First-principles data

When Sr2ScVO6 (strontium scandium vanadium oxide) (Fm-3m) is calculated with DFT-r2SCAN, the cell volume per atom is 12.2 Å^3/atom.
When CsUO3 (cesium uranium oxide) (Pm-3m) is calculated with r2SCAN+U, the cell volume per atom is 16.9 Å^3/atom.
We ran DFT-r2SCAN on Cs2RbAuF6 (cesium rubidium gold fluoride) (Fm-3m) and found that its cell volume per atom is 21.3 Å^3/atom.
We ran DFT-r2SCAN on SrRh4Sb2 (P42/mnm) and found that its cell volume per atom is 19.0 Å^3/atom.
When Cu3Ga7 intermetallic (Im-3m) is calculated with DFT-r2SCAN, the cell volume per atom is 15.8 Å^3/atom.
We ran DFT-r2SCAN on Na3Dy3HfS8 (sodium dysprosium hafnium sulfide) (R-3m) and found that its cell volume per atom is 23.5 Å^3/atom.
When Mg8IrZn2 intermetallic (Imm2) is calculated with DFT-r2SCAN, the cell volume per atom is 19.3 Å^3/atom.
When ScPtZn11 (C2/m) is calculated with DFT-r2SCAN, the cell volume per atom is 14.9 Å^3/atom.
We ran DFT-r2SCAN on Y5Ga2Sn intermetallic (I4/mcm) and found that its cell volume per atom is 26.7 Å^3/atom.
We ran DFT-r2SCAN on MoPt2Cu intermetallic (Pmmm) and found that its cell volume per atom is 14.4 Å^3/atom.
We ran DFT-r2SCAN on SrRh6Sn3Sb (strontium rhodium tin antimonide) (P-6m2) and found that its cell volume per atom is 18.5 Å^3/atom.
We ran DFT-r2SCAN on CuAu6Ga2 intermetallic (C2/m) and found that its cell volume per atom is 16.7 Å^3/atom.